{"formula": "a-HfO₂ (6.7 OH/nm²)", "case": "tetrakis(dimethylamido)hafnium adsorbed on a full inhibitor layer of p-toluidine (bound by toluidine + OH* → C7H8N* + H2O; 4.2 per nm²), simulation cell cross-section 1.19 nm²", "xc": "rev-vdW-DF2//r2SCAN+rVV10", "remark": "not checked against measurements; one patch of a glass that a learned potential made", "molecular adsorption energy (negative if bound) [eV]": -0.59}
{"formula": "clean TiN(100) surface", "case": "Co(CO)3(NO) adsorbed on a full inhibitor layer of aniline (bound by aniline → C6H6N* + ½ H2; 4.5 per nm²), less one molecule per cell,, simulation cell cross-section 1.78 nm²", "xc": "rev-vdW-DF2//r2SCAN+rVV10", "remark": "not checked against measurements; it binds more strongly between the inhibitors", "molecular adsorption energy (negative if bound) [eV]": -0.36}